Simulation summary

Compound & Symmetry & System & Theory & Remark & Result \\
\hline
Fe2Pt3Ni2 & Cm & biaxial ε_∥ = -2%, (010) plane & PET-OMat-S (machine-learned potential) & - & E_strain 13.07 meV/atom; ⟨σ_∥⟩ (tension positive) -5.854 GPa \\
laitakarite (Bi4Se3) & - & -1.2% uniaxial deformation along [0001] & PET-OMat-S+D3(BJ) (machine-learned potential) & - & E_strain 0.322 meV/atom; uniaxial stress (tension positive) -0.280 GPa \\
SrCu2GeO4 & P3221 & - & MACE-MPA-0+D3(BJ) (machine-learned potential) & without LO-TO splitting & highest optical phonon frequency at Γ 639 cm^-1 \\
tetragonal MoGe2 & - & biaxial ε_∥ = +2.4%, (100) plane & MS2 & - & average DOS within approximately ±0.2 eV of the Fermi level 0.236 states/eV per atom; mean magnitude of the group velocity on the Fermi surface 3.821 10⁵ m/s \\
V2Nb2O7 & C2/m & - & r2SCAN & - & ρ 4.417 g/cm3; ⟨d_NN⟩ 1.918 Å; cell length a 6.525 Å; lattice parameter b 8.841 Å; cell parameter along the c axis 5.279 Å; conventional unit cell angle β 99.30 deg \\
HfTa2NbC3 & R3m & - & PET-OMat-S (machine-learned potential) & - & elastic stiffness constant C44 65.70 GPa; Poisson's ratio (Hill) 0.305; longitudinal acoustic velocity (polycrystalline average) 5.483 km s⁻¹; polycrystalline shear wave velocity 2.903 km s⁻¹; θ_D from the mean sound velocity 411.7 K \\
TiWMoCo & Imm2 & - & PET-OMat-S (machine-learned potential) & - & V/N 14.8 A^3/atom \\
YAgAl & C2/m & - & HSE06 & - & average DOS within approximately ±0.2 eV of the Fermi level 0.432 states/eV per atom \\